MACE-MPA-0 (machine-learned potential) gives tetragonal Sr2TiSnO6 (space group P4/mbm) a formation energy of -2.83 eV per atom.

vdW-DF-C09 gives BaPbZr2O6 (space group P4/mmm) (remark: doubtful: it includes the strain energy of another functional's geometry) a formation energy of -3.17 eV per atom.

GGA-PBEsol predicts that HfZr4Se10 (space group I4/m) has a formation energy of -1.03 eV per atom.

MS2 gives rhombohedral SnSiGe2 (space group R3m) a formation energy of 0.10 eV per atom.

LDA predicts that cubic Ba2PSbTe6 (space group Fm-3m) has a formation energy of -0.53 eV per atom.

LDA gives monoclinic Mg3Cd4HgSe8 (space group Pm) a formation energy of -0.75 eV per atom.

RPBE predicts that In2S2Se (space group P-3m1) (remark: doubtful: it includes the strain energy of another functional's geometry) has a formation energy of -0.24 eV per atom.

GGA-PBEsol predicts that cubic Ni6MnS8 (space group Fm-3m) (remark: doubtful: it includes the strain energy of another functional's geometry) has a formation energy of -0.41 eV per atom.